Task: estimate the r2SCAN, against HSE06's band edges result for Sc incorporated on the Si sublattice in 3C-carborundum.
Answer: acceptor charge transition level referenced to the VBM 0.73 eV and depth ΔE of the deepest defect level from the closer of Ec and Ev 0.73 eV

Q: What does r2SCAN, against HSE06's band edges give for Nb incorporated on the W sublattice in BiIrWO6 [No. 14]?
A: The acceptor charge transition level referenced to the VBM is 0.13 eV and the depth ΔE of the deepest defect level from the closer of Ec and Ev is 0.13 eV.